[scalar-relativistic MP2] pair of neutral H and Ti atoms in vacuum, different orbitals for different spins, lowest state found (remark: unlike r2SCAN's): net number of unpaired spins (0.5 Å apart) = 1, net number of unpaired spins (0.6 Å apart) = 1, net number of unpaired spins (0.9 Å apart) = 1, net number of unpaired spins (1 Å apart) = 1, net number of unpaired spins (1.1 Å apart) = 1, net number of unpaired spins (1.2 Å apart) = 1
[scalar-relativistic LDA] pair of neutral Na and Cl atoms in vacuum, different orbitals for different spins, lowest state found (remark: unlike r2SCAN's): net number of unpaired spins (0.125 Å apart) = 2, net number of unpaired spins (0.15 Å apart) = 2, net number of unpaired spins (0.2 Å apart) = 2, net number of unpaired spins (0.25 Å apart) = 2, net number of unpaired spins (0.3 Å apart) = 2, net number of unpaired spins (0.4 Å apart) = 2